Calculated properties

methyl-functionalized amorphous SiO2 (model of SiOCH) with 2.8 Si-CH3/nm² and 1.4 OH/nm², reaction O-H* + CoCp(CO)2 → O-Co(CO)2* + CpH (CoCp(CO)2 = dicarbonyl(cyclopentadienyl)cobalt), in-plane cell area 1.45 nm², pressure of the gas 10 Pa / transition-state theory on optB88-vdW//r²SCAN+rVV10 (remark: r2SCAN+rVV10 missed its lab check on sticking probabilities; one patch of a glass that a learned potential made; the slab may have a lower form) / Arrhenius activation energy of the reaction from the adsorbed state (250 °C): 1.60 eV / log10 of the rate constant of the reaction from the adsorbed state in s⁻¹ (250 °C): -2.8 / log10 of the reverse rate constant in s⁻¹ (250 °C): 10.1 / log10 of the reaction probability per collision (250 °C): -12.6
a-Si3N4 with an areal density of 4.3 per nm² for NH2 and 4.3 per nm² for NH, reaction N-H* + Mo(NtBu)2(NMe2)2 → N-Mo(NtBu)2(NMe2)* + HNMe2 (Mo(NtBu)2(NMe2)2 = bis(tert-butylimido)bis(dimethylamido)molybdenum) at a full inhibitor layer of butanal (bound by butanal → C4H8O*; 0.9 per nm²), in-plane cell area 1.16 nm², pressure of the gas 10 Pa / transition-state theory on ωB97M-V//r²SCAN+rVV10 (remark: not checked against measurements; crowded by its periodic images; its edge-sharing tetrahedra may be unusually reactive; one patch of a glass that a learned potential made; the slab has a lower form; with estimated vibrations) / Arrhenius activation energy of the reaction from the adsorbed state (250 °C): 0.92 eV / log10 of the rate constant of the reaction from the adsorbed state in s⁻¹ (250 °C): 2.5